According to revTPSS, Mn3Pd5 in Cmmm has a largest atomic moment of 3.85 μB, a magnetisation of 0.41 T, a size of the spin polarisation at Fermi level of 18 % and a lead of parallel spins over the best other order of -147 meV per magnetic atom. In experiments on it, the ordered moment is 4.2 μB (orthorhombic, powder, for Mn, one of two inequivalent Mn sites, neutron diffraction).

At the HSE level, Zn3MnS4 in P3m1 shows a largest atomic moment of 4.26 μB, a magnetisation of 0.00 T and a lead of parallel spins over the best other order of -88 meV per magnetic atom.